Within PBEsol+D3(BJ), zinc blende aluminum monophosphide (F-43m) is found to have a V/N of 20.3 Å³/atom. Within PBE+SOC, body-centered cubic elemental rubidium (+1.6% biaxial strain in the (001) plane) is found to have a basal-plane ρλ of 22.47 10⁻¹⁶ Ω m², a product of resistivity and electron mean free path along the c direction of 22.48 10⁻¹⁶ Ω m², an E_strain of 0.612 meV per atom and a half-trace of the in-plane stress tensor (compression negative) of 0.113 GPa. RhPtCu2 (P4/mmm) was studied in PBEsol, where its formation energy equals 0.05 eV per atom. MgCdTe2 (P-4m2) was studied in LAK, where its direction-averaged hole mass m_h (harmonic mean) equals 0.349 m₀. CaCu5-type LaCu5 (P6/mmm) was studied in LDA, where its electronic density of states near the Fermi level (within about 0.2 eV) equals 0.667 states/eV per atom. titanium orthosilicate (TiSiO4) (F-43m) was studied in rigid-ion Morse (force field), where its lowest zone-center optical phonon frequency (negative if imaginary) equals 80.26 cm-1. Within PBEsol, TaMoN2 (P63/mmc) is found to have an electronic density of states near the Fermi level (within about 0.2 eV) of 0.270 states/eV per atom, a modulus of rigidity (Hill average) of 263.2 GPa, a Young's modulus E in the Hill approximation of 637.3 GPa, a C11 of 656.1 GPa, a C12 of 189.2 GPa and a C13 of 200.9 GPa. Within r²SCAN, L12 AuPd3 (Pm-3m) is found to have an electronic density of states near the Fermi level (within about 0.2 eV) of 1.110 states/eV per atom and a mean carrier speed at the Fermi energy of 3.207 10⁵ m/s.